DFT results

rev-vdW-DF2 predicts that SiI3CH3 adsorbed on Si/Ti-terminated C54-TiSi2(131) (axes a < b < c) (remark: this method missed its lab check; an adsorbate has partly split; some starts fell apart, so it may be short-lived) has an E_ads (negative if bound) of -2.74 eV and a formation energy relative to CH4(g), SiH4(g), HI(g) and H2(g) of -4.70 eV.